Calculated properties

a-SiO2 with 4.1 surface OH sites per nm², band of the Hf-N stretch of N bonded to two C and Hf (the highest in wavenumber of 3 such; one mode per cell) at the reacting site after the step O-H* + Hf(NEtMe)4 → O-Hf(NEtMe)3* + HNEtMe, 1.5 nm² cell | r2SCAN+rVV10 (remark: one small patch, and a learned potential made the glass; the product may have lower forms) | average interatomic distance in the bonds that stretch 2.000 Å | bond-parallel Cartesian force constant k∥ between the two bonded atoms 21.0 eV/Å² | weight of the assigned motion in the band 35 %
β-Si3N4(0001) with 6.0 NH2 and 6.0 NH per nm², band of the symmetric N-H stretch of NH2 bonded to Si (one mode per cell) at the reacting site after the step N-H* + HfI4 → N-HfI3* + HI, 1.5 nm² cell | r2SCAN+rVV10 (remark: the product may have lower forms) | average interatomic distance in the bonds that stretch 1.012 Å | bond-parallel Cartesian force constant k∥ between the two bonded atoms 41.6 eV/Å²